{"formula": "V-Ru-Ga compound VRu2Ga", "sg": "Fm-3m", "xc": "rSCAN", "formation energy from the elements [eV per atom]": -0.56}
{"formula": "ordered Zn0.5Cd0.5P2", "sg": "Pc", "case": "+1.5% [010]/[001] shear strain", "xc": "r²SCAN", "lowest ω_opt(Γ) (< 0 if imaginary) [1/cm]": 67.70, "average ε∞": 8.950, "n_avg (long-wavelength limit, mean over directions)": 2.992}
{"formula": "Fr2Tl2I3Br", "sg": "Pm", "case": "+2% uniaxial strain along [001]", "xc": "r²SCAN+SOC", "computed VBM–CBM gap [eV]": 3.03}
{"formula": "Al3P2As", "sg": "Cm", "xc": "PBEsol", "remark": "doubtful", "conduction-band effective mass [mₑ]": 0.32}